A (100) slab of ZrZn (Pm-3m, No. 221) was studied in RPBE, where its adsorption energy of whole NH3 in RPBE equals -0.94 eV.
Within RPBE, a (011) slab of HfZrO (P21/c, No. 14) is found to have an adsorption energy of whole NH3 in RPBE of -0.76 eV.
Within RPBE, a (100) slab of Sc6In2O (Fm-3m, No. 225) is found to have an adsorption energy of whole NH3 in RPBE of -0.68 eV.
Within RPBE, the (010) surface of TiNbB3 (Cmcm) is found to have an adsorption energy of whole NH3 in RPBE of -0.78 eV.
A (101) slab of TiCoSi (Pnma, No. 62) was studied in RPBE, where its adsorption energy of whole NH3 in RPBE equals -0.91 eV.
A (110) slab of Ti5Te4 (I4/m, No. 87) was studied in RPBE, where its adsorption energy of whole NH3 in RPBE equals -0.62 eV.
The (112) surface of PrMg6Si2 (P4/mmm) was studied in RPBE, where its adsorption energy of whole NH3 in RPBE equals -0.62 eV.
Within RPBE, a (001) slab of BaCe2O4 (Pnma, No. 62) is found to have an adsorption energy of whole NH3 in RPBE of -0.51 eV.